When Ga$_2$InAsSb$_2$(010) surface [Cm] (6.5 Å slab) is calculated with HSEsol, the electron affinity χ is 4.42 eV.

When Pb$_2$CsCl$_5$(100) surface [Immm] (10.8 Å slab) is calculated with r2SCAN, the surface energy is 0.23 J/m².

When Al5As4Sb [C2/m] is calculated with PBEsol, the volume is 19.1 Å^3/atom.

We ran r2SCAN on a (0001) slab of NiBa$_2$F$_6$ (around 9 Å in thickness, indices relative to the ordered structure's axes) and found that its maximum site-projected spin moment is 1.730 Bohr magnetons.

We ran HSE06 on neutral He at an interstitial site (He$_{\mathrm{i}}$) in Bi$_2$Pb$_2$S$_3$Po$_2$ [P$\bar{3}$m1] (calculated in a cell of 36 atoms) and found that its calculated widest band gap in the vicinity of the Fermi level is 0.761 eV and its calculated E$_{LUMO}$ − E$_{HOMO}$ is 0.761 eV.

We ran r2SCAN on the (110) surface of Pb3Sn2S4Se [I4mm] (11.7 Å film) and found that its electron affinity χ is 3.10 eV.

When a neutral Hf vacancy defect (VHf) (site 4 of 4) in NbHf$_4$CN$_4$ [R3m] (calculated in a cell of 30 atoms) is calculated with HSE06, the DOS near E$_F$ (about ±0.4 eV) is 0.225 states/eV per atom.

We ran HISS+SOC on RhLaGe(110) surface [I4$_1$md] (6.1 Å slab) and found that its calculated electronic band gap is 0.00 eV.

We ran PBEsol on a neutral Fe vacancy (site 3 of 3) in Sr4Fe3IrSi4 [P-4m2] (24-atom cell, from the pure elements) and found that its formation energy E$_f$ is 1.24 eV.

We ran r²SCAN+rVV10 on the neutral Ba self-interstitial (Ba$_{\mathrm{i}}$) in AgYBaS$_2$Se [Cmcm] (36-atom cell, chemical potentials of the pure elements) (remark: doubtful) and found that its formation energy E$_f$ is 1.90 eV.

When Al$_4$CuNi(10$\bar{1}$0) surface [P$\bar{3}$m1] (9.8 Å slab) is calculated with HSE03, the DOS near E$_F$ (about ±0.2 eV) is 0.289 states/eV per atom.

We ran r2SCAN on ZrTi7Au2Ag2 [I4mm] and found that its DOS near E$_F$ (about ±0.4 eV) is 0.677 states/eV per atom and its ΔH$_{mix}$ relative to Zr$_4$AuAg (P4/mmm) and Ti$_4$AuAg (P4/mmm) is 11.75 meV/atom.

We ran MACE-MPA-0 (machine-learned potential) on GaCo$_5$C$_2$ [Immm] (remark: not the ground state) and found that its G$_{VRH}$ is 84.82 GPa, its modulus of elasticity (Hill average) is 223.0 GPa, its frequency of the highest optical mode at Γ in the computed cell is 533.9 cm⁻¹, its Poisson's ratio ν$_H$ in the Hill approximation is 0.315, its polycrystalline longitudinal sound velocity is 6.035 km/s and its polycrystalline transverse sound velocity is 3.138 km/s.

When a Bi atom occupying a Sn lattice site (BiSn) in SnHfS$_2$Se$_2$ [P$\bar{3}$m1] (on 1 of 4 sublattice sites) is calculated with r²SCAN+D3(BJ) (remark: doubtful), the total spin magnetic moment of the cell is 0.258 Bohr magnetons and the maximum site-projected spin moment is 0.025 Bohr magnetons.

We ran PBEsol on a Cd atom occupying a Fe lattice site (CdFe) in Fe$_2$MgO$_4$ [P2/m] (on 1 of 8 sublattice sites) and found that its calculated E$_{LUMO}$ − E$_{HOMO}$ is 0.110 eV and its calculated widest band gap in the vicinity of the Fermi level is 0.209 eV.

We ran LDA on a Pt atom occupying a Pd lattice site (PtPd) in B2 AlPd (on 1 of 16 sublattice sites) and found that its DOS near E$_F$ (about ±0.4 eV) is 0.332 states/eV per atom.

When the (10-11) surface of Pd2AuBi4 [R-3m] (3.9 Å film) is calculated with r2SCAN, the nearest-neighbor distance averaged over all atoms is 2.823 Å, the height difference between the highest and lowest nuclei in the film is 1.980 Å and the minimum interatomic distance is 2.800 Å.

We ran DD-RSH-CAM on Bi$_2$ScSbTe$_6$ [Pm] and found that its calculated widest band gap in the vicinity of the Fermi level is 0.943 eV and its calculated E$_{LUMO}$ − E$_{HOMO}$ is 0.943 eV.

When MgRb$_2$Cl$_2$I$_2$(100) surface [I4/mmm] (7.6 Å slab) is calculated with HSE06, the calculated E$_g$ (direct) is 3.968 eV.

When Cd substituting for Al in AgAuAl2O4 [P-6m2] (1 in 8) is calculated with B1WC (remark: doubtful), the total spin magnetic moment of the cell is 0.333 Bohr magnetons and the maximum site-projected spin moment is 0.061 Bohr magnetons.

We ran r2SCAN on CoIr$_4$Ru$_4$ [I4/mmm] and found that its DOS near E$_F$ (about ±0.4 eV) is 0.951 states/eV per atom.

When a Ti atom occupying a W lattice site (Ti$_{\mathrm{W}}$) (site 3 of 5) in W$_5$V$_2$C$_2$N$_5$ [P3m1] (with 20% titanium) is calculated with WC, the DOS near E$_F$ (about ±0.4 eV) is 0.445 states/eV per atom.

We ran r2SCAN on TiMnAgS$_4$ [Imma] and found that its DOS near E$_F$ (about ±0.4 eV) is 0.335 states/eV per atom and its maximum site-projected spin moment is 3.559 Bohr magnetons.

We ran r²SCAN+rVV10 on Si substituting for Sb (site 2 of 3) in In5As2Sb3 [Cm] (1 in 9) (remark: doubtful) and found that its substitution energy is 1.12 eV.

When Ni$_2$Pt$_3$Co(010) surface [Cmmm] (5.7 Å slab) is calculated with PBEsol, the magnetic moment is 0.78 μB per atom.

When Al$_4$Cu$_3$Co [P4/mmm] is calculated with WC, the magnetic moment is 0.03 μB per atom.

We ran HSE12s on an Y atom occupying a Sc lattice site (YSc) in a sheet of InScS$_3$ (on 1 of 4 sublattice sites) (remark: doubtful) and found that its IP is 7.22 eV.

When SrGeN$_2$(001) surface [P2$_1$/c] (10.5 Å slab) is calculated with optB88-vdW, the calculated E$_g$ (direct) is 1.458 eV.

We ran HSE06 on a Cl atom occupying a F lattice site (ClF) (5-fold site) in CuRb$_2$F$_5$ [P4/mmm] (on 1 of 20 sublattice sites) and found that its calculated widest band gap in the vicinity of the Fermi level is 3.192 eV, its calculated E$_{LUMO}$ − E$_{HOMO}$ is 2.470 eV, its total spin magnetic moment of the cell is 4 Bohr magnetons and its maximum site-projected spin moment is 1.286 Bohr magnetons.

We ran PBEsol on a Mn atom occupying a Si lattice site (MnSi) in ordered Sn$_{0.125}$Ge$_{0.75}$Si$_{0.125}$ [Cm] (on 1 of 4 sublattice sites) and found that its DOS near E$_F$ (about ±0.4 eV) is 0.147 states/eV per atom, its spin polarisation near the Fermi level is -4.83 %, its total spin magnetic moment of the cell is 3.4 Bohr magnetons and its maximum site-projected spin moment is 3.251 Bohr magnetons.

When neutral C at an interstitial site (C$_{\mathrm{i}}$) in SnInPt$_2$Ba [P$\bar{1}$] (calculated in a cell of 30 atoms) is calculated with r2SCAN, the DOS near E$_F$ (about ±0.4 eV) is 0.505 states/eV per atom.

When CuAgBa$_2$(11$\bar{2}$0) surface [R3m] (6.9 Å slab) is calculated with HSE06 (remark: doubtful: it includes the strain energy of another functional's geometry), the surface energy is 0.46 J/m².